DFT results

Crystal, Case, Theory, Remark, ²⁷Al isotropic hyperfine coupling constant [MHz], ²⁷Al dipolar hyperfine coupling b (A_∥ = a_iso + 2b) [MHz]
sapphire (Al2O3), "Ni_i defect, charge +2, spin 1, about S6 symmetry, nucleus: Al with 6 O at 1.83 to 2.03 Å, 3.69 Å from the atom with the most spin, mean of 6 alike", HSE06 hybrid DFT, the isotropic part lacks core polarization, 1.67, 0.54
AlN, "H_i–Zr_Al, charge +1, spin 1/2, about Cs symmetry, nucleus: Al with 4 N at 1.88 to 1.90 Å, 4.06 Å from the atom with the most spin", DD-PBE0 on HSE06 geometries, this charge is never the stable one; the isotropic part lacks core polarization, 19.6, 2.20